Calculated properties

| Compound | Symmetry | Theory | Net magnetic moment [μB per atom] |
|---|---|---|---|
| Zr3AlC4 | Pm-3m, #221 | r2SCAN | 0.00 |
| BaZn2O3 | Immm | vdW-DF3-opt2 | 0.00 |
| Li2Cu5Si4O14 | P-1, #2 | r²SCAN+U | 0.00 |
| NbO2 | P21/c, #14 | r²SCAN+rVV10 | 0.00 |
| Cd3Te2S | P3m1, #156 | r²SCAN+rVV10 | 0.00 |
| Mg3Al2Se6 | R-3m, #166 | HSE06 | 0.00 |
| α-Hg2MoO4 | C2/c, #15 | r²SCAN+D4 | 0.00 |
| Ta11Al4 | P2/m | r2SCAN | 0.00 |